Computed values

Task: estimate the PBE+D3(BJ) result for ordered WS1.5Te0.5 (space group Pmn21).
Answer: unit cell dimension a 3.238 Å, unit cell dimension b 5.571 Å, c-axis length 12.76 Å, crystal density 8.536 g/cm3, average nearest-neighbour interatomic distance 2.458 Å and mean layer spacing 6.378 Å

Q: What does r2SCAN give for iron incorporated on the cobalt sublattice in Ba2CoO4 (space group Pnma) (site fraction 1/4) (remark: not the ground state)?
A: The unit cell dimension a is 7.634 Å, the unit cell dimension b is 5.905 Å, the c-axis length is 10.42 Å, the average distance from the impurity site to the 4 nearest atoms is 1.775 Å and the ΔV_atom/V_atom is -0.108 %.